{"formula": "amorphous SiO2 with 4.1 OH per nm²", "case": "band of the bend of OH bonded to Si (mixed with the motion of the slab's own bonds; Si-O stretch of OH bonded to Si; the 2nd highest in wavenumber of 3 such; one mode per cell) at the reacting site before the step O-H* + SiMe3(OEt) → O-SiMe2(OEt)* + CH4, 1.5 nm² cell", "xc": "r²SCAN+rVV10", "remark": "not checked against measurements; one small patch, and a learned potential made the glass; less sure, as it couples to atoms that were held", "infrared intensity (per cell, field normal to the surface) [km/mol]": 62}